Calculations on the band of the bend of SiH bonded to three Si (4 modes per cell) at the reacting site before the step Cl* + H* → HCl(g) (at two bonded surface atoms (Si-Cl and Ge-H)) on otherwise hydrogen-covered silicon (110) face (1.3 nm² surface cell) with GGA-PBEsol (remark: not checked against measurements; rough, from few k-points) yield an in-plane IR intensity per cell (x + y) of 960 km/mol.